First-principles data

[HSE06] (V_O + H) complex near the SiO₂/4H-SiC interface, polar faces, 3.1 Å from interface 1 on the amorphous SiO₂ side, Si-face (0001) 4H-SiC/SiO₂ interface (remark: one site in one model; shallow levels aren't counted; its rebonding leaves an atom further out short of a bond): stable charge state q at EF = EV (4H-SiC) = 1 e, lowest-formation-energy charge state at the 4H-SiC conduction band minimum = -1 e